YFe2Ga2C (P4/mmm), +3% biaxial strain in the (001) plane
functional: r2SCAN meta-GGA
lattice constant a: 3.943 Å
cell parameter along the c axis: 5.396 Å
ρ_calc: 6.968 g/cm^3
⟨dNN⟩: 2.254 Å
smallest first-neighbour distance of carbon: 1.972 Å
longest C bond length in the first coordination shell: 1.972 Å

rhombohedral Al4C3
functional: r2SCAN meta-GGA
lattice constant a: 3.337 Å
cell parameter along the c axis: 24.95 Å
ρ_calc: 2.980 g/cm^3
⟨dNN⟩: 1.963 Å
measured: a = 3.338, c = 25.117 Å (D7_1), density = 2.99 g/cm³ (theoretical density)